cubic TiNbCu4 (space group No. 216) by LDA -> density 8.583 g/cm³, mean distance to the nearest neighbour 2.517 Å, lattice constant a 6.736 Å, mean distance from the Cu site to its 6 nearest neighbours 2.382 Å
hcp Mo by GGA-PBE -> density 9.873 g/cm³, mean distance to the nearest neighbour 2.758 Å, lattice constant a 2.758 Å, lattice constant c 4.899 Å, mean distance from the Mo site to its 12 nearest neighbours 2.840 Å; vs observed: Mo (Im-3m): density 10.22 g/cm³ (at STP)